{"compound": "Ir3S8", "space_group": "R-3", "method": "DFT-r2SCAN", "cell length a [Å]": 7.993, "lattice parameter c [Å]": 9.980, "ρ_calc [g cm⁻³]": 7.516, "mean NN distance [Å]": 2.223, "average bond length from Ir to its 6 closest atoms [Å]": 2.370}
{"compound": "GdFeO3-type LaTiO₃", "system": "Sc_La, 1/8 substitution", "method": "PBEsol+DMFT", "largest lasting magnetic moment of any d shell in the paramagnetic regime [Bohr magnetons]": 0.527, "largest instantaneous d-electron local moment [Bohr magnetons]": 1.352}